Within PBEsol on HSE06 geometries, the point defect Os<sub>Si</sub> in β-silicon nitride (charge +1, spin 1/2, about Cs symmetry, nucleus: Si with 4 N at 1.71 to 1.73 Å, 3.02 Å from the atom with the most spin, mean of 2 alike) is found to have a local spin population from Voronoi analysis of 0.007 electrons. The Ta<sub>Zr</sub>–Cl<sub>O</sub> pair in baddeleyite (zirconia) (charge +1, spin 1/2, on the O site with 3 Zr at a mean 2.09 Å, about C1 symmetry, nucleus: Zr with 7 O at 2.04 to 2.25 Å, 3.34 Å from the atom with the most spin) was studied in PBEsol on HSE06 geometries, where its local spin population from Voronoi analysis equals 0.026 electrons. Within r2SCAN on HSE06 geometries, the point defect S<sub>O</sub> in rutile tin dioxide (P4<sub>2</sub>/mnm) (charge +1, spin 1/2, about C2v symmetry, nucleus: Sn with 5 O at 1.91 to 2.08 Å and 1 S at 2.36 Å, 2.36 Å from the atom with the most spin) (remark: this charge is never the stable one) is found to have a local spin population from Voronoi analysis of -0.006 electrons. Within r2SCAN on HSE06 geometries, the Zr<sub>Si</sub>–Hf<sub>Si</sub> pair in alpha-quartz silica (charge +1, spin 1/2, about C1 symmetry, nucleus: Hf with 4 O at 1.90 to 2.08 Å, part of the defect, 2.08 Å from the atom with the most spin) is found to have a local spin population from Voronoi analysis of -0.006 electrons. Within HSE, the V<sub>P</sub>–N<sub>P</sub> pair in zincblende gallium phosphide (charge 0, spin 1/2, about C1 symmetry, nucleus: Ga with 1 N at 2.03 Å and 3 P at 2.38 to 2.40 Å, 3.39 Å from the atom with the most spin) (remark: this charge is never the stable one) is found to have a local spin population from Voronoi analysis of 0.015 electrons, a spin-up minus spin-down s occupation in the atom's PAW sphere of 0.006 electrons, a p-orbital spin population in the atom's PAW sphere of 0.010 electrons and a d-orbital spin population in the atom's PAW sphere of 0.003 electrons. Vanadium (V, which isn't a vacancy) on Si's site next to interstitial H in 4H-SiC (P63mc) (4H polytype, charge +1, spin 1/2, on the quasi-cubic site of Si, about C1 symmetry, nucleus: Si with 4 C at 1.85 to 1.95 Å and 1 V at 2.62 Å, 2.62 Å from the atom with the most spin) was studied in HSE, where its local spin population from Voronoi analysis equals 0.015 electrons, its spin-up minus spin-down s occupation in the atom's PAW sphere equals 0.003 electrons, its p-orbital spin population in the atom's PAW sphere equals -0.001 electrons and its d-orbital spin population in the atom's PAW sphere equals 0.008 electrons. Within DD-PBE0 on HSE06 geometries, the La<sub>Al</sub>–Hf<sub>Al</sub> pair in corundum (alumina) (charge 0, spin 1/2, about C3 symmetry, nucleus: Hf with 6 O at 2.06 to 2.11 Å, part of the defect and with the most spin) is found to have a local spin population from Voronoi analysis of 0.547 electrons. Within HSE, Ca on Hf's site next to Ti on Hf's site in monoclinic HfO2 (P21/c) (charge -1, spin 1/2, about C1 symmetry, nucleus: Ti with 6 O at 1.84 to 2.16 Å, part of the defect, 2.78 Å from the atom with the most spin) (remark: this charge is never the stable one) is found to have a local spin population from Voronoi analysis of -0.024 electrons, a spin-up minus spin-down s occupation in the atom's PAW sphere of -0.001 electrons, a p-orbital spin population in the atom's PAW sphere of -0.002 electrons and a d-orbital spin population in the atom's PAW sphere of -0.023 electrons. Within DD-PBE0 on HSE06 geometries, the point defect Co<sub>Si</sub> in zincblende Si<sub>0.5</sub>Ge<sub>0.5</sub> (F-43m) (an ordered alloy, charge -1, spin 1, about Cs symmetry, nucleus: Si with 4 Ge at 2.41 to 2.42 Å, 3.9 Å from the atom with the most spin, mean of 2 alike) is found to have a local spin population from Voronoi analysis of -0.004 electrons. The point defect Co<sub>Ga</sub> in IGZO (P2/m) (Ga and Zn ordered in rows, charge -1, spin 3/2, about Cs symmetry, nucleus: Ga with 5 O at 1.85 to 2.20 Å, 3.31 Å from the atom with the most spin, mean of 2 alike) was studied in r2SCAN on HSE06 geometries, where its local spin population from Voronoi analysis equals 0.004 electrons. The H<sub>i</sub>–N<sub>O</sub> pair in hexagonal lanthanum oxide (P-3m1) (charge -1, spin 1/2, on the O site with 6 La at a mean 2.73 Å, about C3v symmetry, nucleus: La with 7 O at 2.36 to 2.82 Å, 4.23 Å from the atom with the most spin, mean of 3 alike) was studied in DD-PBE0 on HSE06 geometries (remark: this charge is never the stable one), where its local spin population from Voronoi analysis equals 0.044 electrons. The Na<sub>i</sub>–Zn<sub>Si</sub> pair in diamond cubic silicon (charge 0, spin 1/2, about Cs symmetry, nucleus: Si with 4 Si at 2.35 to 2.36 Å, 6.05 Å from the atom with the most spin) was studied in DD-PBE0 on HSE06 geometries (remark: probably depends on the cell's size), where its local spin population from Voronoi analysis equals 0.023 electrons.